crystal; symmetry; system; theory; remark; result
the gas-phase reaction InH2(nPr) → InH + C3H8; -; -; ωB97M(2)//PBE0-D3(BJ); not checked against measurements; single-step barrier height in enthalpy at 298 K 219.3 kJ/mol
low-density amorphous InGaZnO4 (5.53 g/cm³); -; "O atom (bonded to 3 In and 1 Zn; 2.76 Å from the defect) at an O vacancy (charge 0; the missing O was bonded to 3 In; nearest metals In at 1.8 Å, In at 2.3 Å, In at 2.3 Å, Ga at 3.6 Å and Zn at 3.6 Å)"; HSE06 on r²SCAN geometries; "such values missed their lab check; a learned potential made the glass"; ¹⁷O quadrupole coupling C_Q (eQV_zz/h) 3.36 MHz
arsenic triselenide; C2/m; antimony at the selenium position (Sb_Se), on the 4i site with 3 As neighbours at a mean 2.58 Å; DD-RSH-CAM; this charge state isn't settled; "Sb–As nearest-neighbour bond length for charge -1 2.71 angstrom; Δr(Sb) from the lattice site, q = -1 0.35 angstrom"
bond cleavage in CCCHCC* yielding CHCC* and C2* on the Sc/Si-terminated (010) facet of ScSi (axes chosen so that c < a < b); -; -; RPBE//rev-vdW-DF2; "not checked against measurements; the program warned about an electronic state"; ΔE_rxn (species adsorbed separately) -0.07 eV
a shorted capacitor of tetragonal (P4mm) PbTiO3 (001) between Pt(001) electrodes; -; 17 cation planes thick, ending in PbO, fcc Pt strained to fit the film, abrupt single-domain model, with Sr in place of all the outermost cations at its top interface, at the top electrode; LDA on r²SCAN+rVV10 geometries; "the same calculation in r2SCAN+rVV10 missed its lab check; carriers spilled into the film in r2SCAN+rVV10, so barriers and fields reflect a pinned band edge, not the interface; includes any change in the interface's bonding"; change in electron Schottky barrier height on polarization reversal (P away from minus toward the electrode) 1.59 eV
amorphous SiO2 with 4.1 OH per nm²; -; reaction O-H* + acetone → O-(acetone·H)*, 1.45 nm² cell; r²SCAN+rVV10; "one patch of a glass that a learned potential made; the slab has a lower form"; Bader partial charge on the reacting C atom in the transition-state structure 0.91 e
amorphous Al2O3 surface with an OH density of 7.2 nm⁻²; -; "reaction O-[C2H6ClSi]* + MoO2Cl2 → O-MoO2Cl* + [C2H6ClSi]Cl at a full inhibitor layer of dichlorodimethylsilane (bound by SiMe2Cl2 + H* → SiC2H6Cl* + HCl; 3.6 per nm²), 1.11 nm² cell, gas at 10 Pa"; transition-state theory on ωB97M-V//r²SCAN+rVV10; "not checked against measurements; one patch of a glass that a learned potential made; the slab has a lower form; with estimated vibrations"; "log10 of the site-normalised net rate (s⁻¹) at 250 °C, parallel reactions not considered -15.9; log10 of the site-normalised net rate (s⁻¹) at 400 °C, parallel reactions not considered -12.4; log10 of the site-normalised net rate (s⁻¹) at 550 °C, parallel reactions not considered -10.2"
reaction Ni(CH2CHCH2)(Cp)* → Ni(cyclo[CCHCHCHCH])(CH2CHCH2)* + H* on Al/Ni-terminated NiAl(110); -; -; RPBE//rev-vdW-DF2; the reactant is unbound in this method, so this means little; activation energy from the adsorbed reactant 1.32 eV
(0001) surface of β-Si3N4 bearing 6.0 NH2 and 6.0 NH per square nanometer; -; band of the antisymmetric N-H stretch of weakly hydrogen-bonded NH2 bonded to Si (one mode per cell) at the reacting site after the step N-H* + SiMe3Cl → N-SiMe3* + HCl, 1.5 nm² cell; GGA-PBEsol; the product may have lower forms; bond length averaged over the stretching bonds 1.021 angstrom
vicinal 4H-SiC(000-1) surface with bilayer steps and H termination; -; reaction CH3(g) + H* → CH4(g) (abstraction by a radical) at a surface Si atom at a step's edge, 2.62 nm² cell; r²SCAN+rVV10; -; "d(C–H) at the TS (bond formed) 1.65 angstrom; transition-state interatomic distance of the Si–H bond broken in the reaction 1.62 angstrom; lower limit of the transition-state imaginary frequency 818 cm⁻¹"
BaGe; Cmcm; r2SCAN structure, axes c < a < b; r²SCAN + Boltzmann transport with a constant mean free path; "this method missed its lab check; the mean Hall coefficient's sign depends on the scattering that is assumed; so anisotropic that a polycrystal's value can lie far from the mean"; "low-field Hall coefficient R_0 for H ∥ a at T = 295 K -51.9 ×10⁻¹⁰ m³/C; ordinary R_H at 295 K (H ∥ b, low-field limit, negative if electron-like) 13.6 ×10⁻¹⁰ m³/C; ordinary weak-field Hall coefficient at 295 K with the field along the c axis (negative for electron-like carriers) -54.2 ×10⁻¹⁰ m³/C; direction-averaged ordinary low-field Hall coefficient R_H at 295 K (negative for electrons) -30.8 ×10⁻¹⁰ m³/C"
iridium cluster (n = 4) on a monolayer WS2 support; -; lowest form found, unreacted with the surface; rev-vdW-DF2; the same calculation in r2SCAN+rVV10 missed its lab check; "cluster binding energy per atom vs. separated adatoms on the surface (positive = bound) 1.48 eV; energy required to detach a single atom from the cluster onto the bare surface as an isolated adatom 2.47 eV; formation energy per metal atom (reference: bulk metal) 3.15 eV; mean adsorption energy per atom relative to free atoms (positive = exothermic) 4.56 eV"